Computed values

Ca3Ag4Sn4 (Immm) / r2SCAN meta-GGA / density of states at the Fermi energy: 0.25 per eV per atom
Sr2Pd3PtAl4 (P-4m2) / r2SCAN meta-GGA / modulus of rigidity: 23.2 GPa / Young's modulus (Y): 64.1 GPa / ν: 0.38 / density: 6.62 g/cc / bulk modulus B: 88.7 GPa / Ranganathan–Ostoja-Starzewski anisotropy index: 1.4
YZrRh2 (P4/mmm) / r2SCAN meta-GGA / 450 nm reflectance: 37 % / 550 nm reflectance: 41 % / 633 nm reflectance: 49 % / 650 nm reflectance: 50 %
TiFeCo2Ir2Ga2 (P-4m2) / r2SCAN meta-GGA / absorptive part of the interband relative permittivity at 3 eV: 26 / absorptive part of the interband relative permittivity at 5 eV: 10
LaCuNb2O7Cl (P4/mmm) / r²SCAN shifted to the HSE06 gap / n_∞: 2.18 / high-frequency dielectric constant ε_∞: 4.75 / index of refraction n for 589 nm light: 2.32 / static electronic birefringence: 0.017 / birefringence Δn at 589 nm: 0.050 / direct absorption edge (α = 1 μm⁻¹): 2.59 eV
Y2Pd3Ge2 (C2/m) / r2SCAN meta-GGA / ε′(633 nm): -0.87 / ε″(633 nm): 16
iron tetraphosphide (C2/c) / r2SCAN meta-GGA / V_zz at the Fe nucleus: 2.61 ×10²¹ V/m² / EFG asymmetry parameter η at the Fe site: 0.01
C6H9N3OS (P21/c) / r²SCAN+rVV10 / calculated minimum direct band gap: 3.46 eV